Calculated properties

1. IrY4Te2Se (space group P2/m, #10): r2SCAN+rVV10 elastic constant C44 48.0 GPa, elastic constant C55 39.9 GPa, elastic constant C66 39.6 GPa, elastic constant C15 -11.2 GPa, elastic constant C25 16.1 GPa, elastic constant C35 -3.2 GPa
2. ZrInF5 (space group P21/c, #14): r2SCAN non-SOC r2SCAN band gap 3.61 eV
3. NpSrTl2Br8 (space group P2/m, #10): r2SCAN+rVV10 shifted to the HSE06 gap long-wavelength index of refraction 1.94, electronic dielectric constant 3.78, real refractive index (589 nm) 2.18, long-wavelength birefringence 0.118, birefringence (λ = 589 nm) 0.361, threshold energy for direct absorption of 1 per micrometer 2.13 eV
4. HgCaSrAs2 (space group Cmc21, #36): HSE06 calculated lowest direct bandgap 0.78 eV, calculated band gap with SOC 0.73 eV, calculated lowest direct bandgap including spin-orbit interaction 0.73 eV
5. Pt2RhNi7 (space group P-1, #2): r2SCAN average volume per atom 12 Å³ per atom
6. Ga4PtRh (space group I41/amd, #141): r2SCAN reflectance at a wavelength of 450 nm 41 %, reflectance at a wavelength of 550 nm 63 %, reflectance at a wavelength of 633 nm 83 %, reflectance at a wavelength of 650 nm 84 %
7. BiIn2Ba5 (space group I4/mcm, #140): r2SCAN magnetization 0.071 T, spin polarisation at the Fermi level 15 %
8. Rb2CaV2O7 (space group P21/c): r2SCAN Vzz at the Ca nucleus 0.72 ×10²¹ V/m², asymmetry parameter η of the Ca EFG tensor 0.66, abs(CQ) for Ca 0.709 MHz, highest-frequency Ca NQR line 0.145 MHz
9. HgNdCsSe3 (space group Cmcm, #63): r2SCAN+rVV10 shifted to the HSE06 gap (remark: 4f levels left out) calculated energy difference ΔE (absorption onset minus band gap) 0.11 eV, threshold energy for direct absorption of 10 per micrometer 3.16 eV, direct absorption coefficient at 589 nm 0.00 per μm, photovoltaic efficiency limit of a 0.5 μm film from direct optical transitions 14.8 %
10. TlCs2SbO4 (space group I-4, #82): r2SCAN+rVV10 electron effective mass 1.10 m_0
11. TiMnIrAl (space group I-4m2): r2SCAN Néel temperature 491 K, MFA critical temperature Tc 647 K, Weiss temperature -786 K, spin-wave bandwidth 116 meV
12. GaZn3Au8Ca2 (space group C222, #21): r2SCAN ρλ product along the least favorable axis 19.2 ×10⁻¹⁶ Ω m²
13. ZnTiO3 (space group R-3c): r2SCAN electron eff. mass (ab plane) 1.5 m_0, c-axis electron effective mass 0.98 m_0
14. La2Zn3InGa4 (space group P-4m2): r2SCAN 400–700 nm absorption cross section per volume of a sphere in water in the small-particle limit 11 μm²/μm³, 700–1350 nm absorption cross section per volume of a sphere in water in the small-particle limit 4.6 μm²/μm³
15. CrCoTlSe3 (space group P21/m, #11): r2SCAN energy above the hull (EAH) 18 meV per atom, crystal binding energy relative to isolated atoms 3.54 eV/atom, crystal density 6.38 g cm⁻³, formation energy with SOC -0.539 eV/atom
16. Sr2Ca2Au3 (space group R-3m): r2SCAN partial DOS of Sr 4d states at EF per eV and Sr atom 1.00, partial DOS of Ca 3d states at EF per eV and Ca atom 0.77, partial DOS of Au 5d states at EF per eV and Au atom 0.046